First-principles data

Task: estimate the r2SCAN meta-GGA result for Cs$_{2}$Cl (space group R-3m) (spin-orbit: if heavy).
Answer: phonon-limited resistivity at 300 K along the best direction 7.52 μΩ cm, ratio of the highest to the lowest resistivity by direction 130.31, phonon-limited resistivity at 77 K by Ziman's formula in r2SCAN, with any correction for spin-orbit coupling 2.58 μΩ cm, rise of the phonon-limited resistivity with temperature at 300 K in r2SCAN, with any correction for spin-orbit coupling 0.339 % per K, Drude lifetime of the electrons at 300 K in r2SCAN, with any correction for spin-orbit coupling 111.5 fs and plasma energy in r2SCAN, with any correction for spin-orbit coupling 1.98 eV

Task: estimate the DFT (PBEsol) result for Y$_{5}$RhAu$_{9}$ (space group Cm).
Answer: phonon-limited resistivity at 300 K along the best direction 20.87 μΩ cm, ratio of the highest to the lowest resistivity by direction 1.41, phonon-limited resistivity at 77 K by Ziman's formula 5.22 μΩ cm, rise of the phonon-limited resistivity with temperature at 300 K 0.344 % per K, Drude lifetime of the electrons at 300 K 17.0 fs and plasma energy in PBEsol 3.40 eV

Q: What does r2SCAN meta-GGA give for DyAlB$_{4}$ (space group Cmmm)?
A: The phonon-limited resistivity at 300 K along the best direction is 6.28 μΩ cm, the ratio of the highest to the lowest resistivity by direction is 3.20, the phonon-limited resistivity at 77 K by Ziman's formula in r2SCAN is 0.65 μΩ cm, the rise of the phonon-limited resistivity with temperature at 300 K in r2SCAN is 0.535 % per K, the Drude lifetime of the electrons at 300 K in r2SCAN is 23.8 fs and the plasma energy in r2SCAN is 4.32 eV.

Q: What does r2SCAN meta-GGA give for Mg10N (space group P-3m1)?
A: The phonon-limited resistivity at 300 K along the best direction is 6.94 μΩ cm, the ratio of the highest to the lowest resistivity by direction is 3.63, the phonon-limited resistivity at 77 K by Ziman's formula in r2SCAN is 1.15 μΩ cm, the rise of the phonon-limited resistivity with temperature at 300 K in r2SCAN is 0.381 % per K, the Drude lifetime of the electrons at 300 K in r2SCAN is 20.9 fs and the plasma energy in r2SCAN is 5.07 eV.